Computed values

compound  space group  case  theory  remark  result
Ti$_2$ZrC  #194  -  PBEsol  -  formation energy -0.50 eV/atom
HfTaAg  #129  -  r2SCAN  -  volume 18.8 Å³/atom
Li$_2$SnO$_3$  #65  ε = +2.4% along [100], all other strain components zero  PET-OMat-S (machine-learned potential)  without LO-TO splitting  highest zone-center phonon frequency 586 cm-1
Cu$_2$GeSSe$_2$  #36  under biaxial strain of -1.2% in the (010) plane  B3LYP  -  computed band gap 1.38 eV
half-Heusler TiIrAs  F-43m  -  PET-OMat-S (machine-learned potential)  -  formation energy -0.83 eV/atom
CsRbKSb  #216  -  PET-OMat-S+D3(BJ) (machine-learned potential)  without LO-TO splitting  highest zone-center phonon frequency 102 cm-1
TiNb$_2$Si$_2$C$_5$  #160  using the HfNb$_2$Si$_2$C$_5$ cell parameters  r2SCAN-L  -  density of states within about 0.2 eV of the Fermi level 0.411 states/eV per atom
LaAuSb$_2$  #129  -  r2SCAN+rVV10  -  density of states within about 0.2 eV of the Fermi level 0.248 states/eV per atom
CsKHgO2  I4mm  -  HSE06  -  density 5.155 g/cm³; lattice constant a 4.255 Å; lattice constant c 14.40 Å; mean distance from the K site to its 5 nearest neighbours 2.991 Å
H$_2$As$_2$ZrO$_6$  #164  -  LDA  -  hole mass (harmonic mean over directions) 1.786 m_e
HfGeO$_4$  #47  -  PBEsol  -  mean electron effective mass 0.27 m_e
Sc2TeSe  R3m  -  PBEsol+SOC  -  density of states within about 0.2 eV of the Fermi level 0.286 states/eV per atom; mean Fermi velocity 2.504 10⁵ m/s
Au3Al  P63/mmc  -  MS0  -  volume 16.1 Å³/atom
Sc3VO4Cl4  Fmm2  -  r2SCAN+D3(BJ)  -  net magnetic moment 0.17 μB/atom
Sr4BrCl7  P-43m  -  r2SCAN  -  mean lattice thermal conductivity at 300 K 1.682 W/(m K); mean lattice thermal conductivity at 300 K with a single isotope of each element 1.688 W/(m K)
ordered InSb$_{0.5}$P$_{0.5}$  #115  -  r2SCANh  doubtful: it includes the strain energy of another functional's geometry  energy of mixing from InP and InSb in the F-43m structure 57.74 meV/atom
Ru$_2$Si  #225  -  LDA  without LO-TO splitting  highest zone-center phonon frequency 411 cm-1
Cu2MnSbS4  I-42m  -  PBEsol  -  elastic constant C13 62.15 GPa; elastic constant C33 84.49 GPa; elastic constant C44 8.34 GPa; largest spin moment on one atom 3.566 μB; Poisson's ratio (Hill average) 0.452; longitudinal speed of sound in a polycrystal 4.272 km/s
Sn$_3$C  #164  -  LDA  -  density of states within about 0.2 eV of the Fermi level 0.422 states/eV per atom
Pd$_5$PtAg$_2$  #10  -  PET-OMAD-S (machine-learned potential)  -  transverse speed of sound in a polycrystal 1.954 km/s; elastic Debye temperature 265.8 K
SnSSe  #9  -  r2SCAN  -  formation energy -0.41 eV/atom
BaCu$_2$  #65  -  r2SCAN  -  density 5.961 g/cm³; mean distance to the nearest neighbour 2.797 Å; mean distance from Cu to its 3 nearest neighbours 2.512 Å
ordered Cd$_{0.5}$Zn$_{0.5}$Se$_{0.25}$S$_{0.75}$  #5  -  Stillinger-Weber (force field)  -  bulk modulus 70 GPa
NbWVC$_3$  #38  -  HISS  -  computed band gap 0.00 eV
Hf$_5$Pd  #123  -  PBEsol  -  formation energy -0.22 eV/atom
CaC$_2$  #136  -  HSE06  -  computed smallest direct gap 3.560 eV
NaPt$_2$S$_3$  #166  -  vdW-DF2  -  lowest optical phonon at the zone centre (negative if imaginary) 74.24 cm⁻¹
Rh$_2$CuAl$_3$  #123  -  PET-OMAD-S (machine-learned potential)  -  shear modulus (Hill average) 74.53 GPa; Young's modulus (Hill average) 194.1 GPa; elastic constant C11 255.1 GPa; elastic constant C12 108.6 GPa; elastic constant C13 140.7 GPa; elastic constant C33 188.7 GPa
ordered Mo$_{0.75}$W$_{0.25}$  #223  using the Ta$_3$W cell parameters  PBEsol  -  phonon-limited resistivity at 300 K 27.3 μΩ cm
V$_3$Ag$_2$  #69  -  N12  -  volume 14.8 Å³/atom
ordered InTa$_{0.5}$Nb$_{0.5}$O$_4$  #3  -  r2SCAN  -  mean electron effective mass 1.26 m_e
Pd3Si2  R-3m  +1.2% biaxial strain in the (0001) plane  LDA  -  computed band gap 0.00 eV